With PBEsol+D3(BJ)-ATM, we obtain for magnesium hexafluorostannate (MgSnF6) in Fm-3m, No. 225 a lowest zone-center optical phonon frequency (negative if imaginary) of -53.74 cm⁻¹, a relative permittivity εr (electronic contribution, averaged over directions) of 1.971, a long-wavelength index of refraction (isotropic average) of 1.404 and a birefringence (ne − no) of 0.000.